Computed values

r2SCAN gives a-SiTaOxNy (Si:Ta = 78:22, O:N = 77:23) (remark: a learned potential made the glass) a calculated Eg (with band tails) of 2.52 eV. r2SCAN with HSE06's shift predicts that a-Si0.7B0.15Y0.15O1.85 (remark: a learned potential made the glass) has a calculated Tauc band gap of 6.87 eV and an index of refraction (n) for 633 nm light of 1.547. r2SCAN with HSE06's shift predicts that amorphous B54Si46 oxide (remark: a learned potential made the glass) has a calculated Tauc band gap of 8.20 eV and an index of refraction (n) for 633 nm light of 1.443. r2SCAN+rVV10 gives non-crystalline SiO₂–B₂O₃–La₂O₃ (67.5 mol% SiO₂, 22.5 mol% B₂O₃, 9.9 mol% La₂O₃) (remark: a learned potential made the glass) a density of 2.961 g/cm³, a Young's modulus E of 58.3 GPa, an average cation CN of 4.10, a mean nearest-neighbour bond distance of 1.781 angstrom and a formation energy per atom (E_form) of -2.95 eV atom⁻¹.